First-principles data

At the GGA-PBE level, titanium chromium nitride (Ti3Cr2N5) (space group C2/m, no. 12) shows a formation energy per atom of -1.32 eV per atom.
At the MACE-MPA-0 (machine-learned potential) level, vacancy-ordered double perovskite rubidium hexabromostannate shows a formation energy per atom of -1.38 eV per atom.
According to SevenNet-l3i5 (machine-learned potential), a two-dimensional (2D) nanosheet of NbW3TeS3Se4 has a formation energy per atom of -0.65 eV per atom.
According to r²SCAN, Pb4HfZrTi2O12 (space group Imm2, no. 44) (remark: doubtful: it includes the strain energy of another functional's geometry) has a formation energy per atom of -2.70 eV per atom.
At the GGA-PBE level, the Ni-Cu-Al compound Ni3Cu3Al2 (space group R-3m, no. 166) shows a formation energy per atom of -0.29 eV per atom.
According to MS2, Sn2GeSe6 (space group R-3, no. 148) (remark: doubtful: it includes the strain energy of another functional's geometry) has a formation energy per atom of -0.30 eV per atom.
At the GGA-PBE level, platinum nickel silicide (PtNiSi) (space group F-43m, no. 216) shows a formation energy per atom of -0.57 eV per atom.
According to PET-MAD-S 1.6 (machine-learned potential), indium gallium nitride (In5GaN6) (space group P31m, no. 157) has a formation energy per atom of -0.20 eV per atom.
According to WC, rubidium oxide (RbO) (space group Immm, no. 71) (remark: doubtful: it includes the strain energy of another functional's geometry) has a formation energy per atom of -1.05 eV per atom. As measured, RbO (Immm) has a formation enthalpy of -472 kJ/mol for Rb2O2, or -1.223 eV/atom (298 K).
According to PBE+rVV10L, Ta4C3P (space group Pm-3m) (remark: doubtful: it includes the strain energy of another functional's geometry) has a formation energy per atom of -0.29 eV per atom.
At the GGA-PBEsol level, scandium aluminum indium nitride (Sc9Al2InN12) (space group C2/m, no. 12) shows a formation energy per atom of -1.73 eV per atom.
At the vdW-DF-C09 level, In3Al2N5 (space group Cm) shows a formation energy per atom of -0.74 eV per atom.